Computed values

| Formula | Symmetry | Method | Remark | Result |
|---|---|---|---|---|
| TaRh6Ga5 | Cmmm | r²SCAN | the magnetic order is undecided | largest atomic moment 0.11 μB; magnetisation 0.05 T; size of the spin polarisation at Fermi level 3 %; lead of parallel spins over the best other order 1 meV per magnetic atom |
| orthorhombic Cs₃Pd₄Sn₂ | Fmmm, no. 69 | r2SCAN+rVV10 | the magnetic order is undecided | largest atomic moment 0.05 μB; magnetisation 0.02 T; size of the spin polarisation at Fermi level 13 % |
| monoclinic Y₈AgSc₇O₁₆(O₂)₈ | Cm, no. 8 | r²SCAN | the magnetic order is undecided | largest atomic moment 0.57 μB; magnetisation 0.04 T |
| orthorhombic La₂NiO₃F₂ | Cccm, no. 66 | r2SCAN+U | - | largest atomic moment 1.67 μB; magnetisation 0.00 T; lead of parallel spins over the best other order -81 meV per magnetic atom |
| TiIrSi | F-43m | r²SCAN | - | largest atomic moment 0.50 μB; magnetisation 0.22 T; size of the spin polarisation at Fermi level 59 %; lead of parallel spins over the best other order 26.2 meV per magnetic atom |
| In3Se4S | Cm | r2SCAN+rVV10 | the magnetic order is undecided | largest atomic moment 0.36 μB; magnetisation 0.06 T; size of the spin polarisation at Fermi level 95 %; lead of parallel spins over the best other order 0.0 meV per magnetic atom |
| monoclinic Ba₄Mo₃O₁₂(AsO₄) | C2, no. 5 | r²SCAN | the magnetic order is undecided | largest atomic moment 0.19 μB; magnetisation 0.03 T; lead of parallel spins over the best other order 0.0 meV per magnetic atom |
| trigonal KBa₂CrTa₂O₉ | P-3m1, no. 164 | r²SCAN | - | largest atomic moment 2.40 μB; magnetisation 0.00 T; lead of parallel spins over the best other order -18 meV per magnetic atom |
| NdAg7Mn7InF48 | P1 | r2SCAN+U | 4f moments left out; the magnetic order is undecided | largest atomic moment 2.47 μB; magnetisation 0.19 T; lead of parallel spins over the best other order -12 meV per magnetic atom |
| Sr20TiO21 | P-3 | r²SCAN | - | largest atomic moment 1.33 μB; magnetisation 0.00 T; lead of parallel spins over the best other order -2 meV per magnetic atom |
| tetragonal Ni₂₃CuSn₄Ge₂TeSe₃ | P4mm, no. 99 | r²SCAN | the magnetic order is undecided | largest atomic moment 0.22 μB; magnetisation 0.01 T; size of the spin polarisation at Fermi level 6 %; lead of parallel spins over the best other order 0.0 meV per magnetic atom |
| triclinic Pb₇LaGdTh₇Cl₄₈ | P1, no. 1 | r2SCAN+rVV10 | the magnetic order is undecided | largest atomic moment 6.94 μB; magnetisation 0.04 T; lead of parallel spins over the best other order 0.0 meV per magnetic atom |
| orthorhombic CrVO₃ | Ibca, no. 73 | r2SCAN+U | the magnetic order is undecided | largest atomic moment 2.46 μB; magnetisation 0.69 T; lead of parallel spins over the best other order -1 meV per magnetic atom |
| tetragonal Th₄Fe₄AlSi₃ | P4mm, no. 99 | r²SCAN | - | largest atomic moment 0.96 μB; magnetisation 0.00 T; size of the spin polarisation at Fermi level 0.00 %; lead of parallel spins over the best other order -174 meV per magnetic atom |
| Gd4SiO4(AsO4)3 | P-4m2 | r²SCAN | the magnetic order is undecided | largest atomic moment 6.88 μB; magnetisation 0.04 T; lead of parallel spins over the best other order -9 meV per magnetic atom |
| LuTiO3 | Cc | r²SCAN | the magnetic order is undecided | largest atomic moment 0.22 μB; magnetisation 0.06 T; lead of parallel spins over the best other order 0.0 meV per magnetic atom |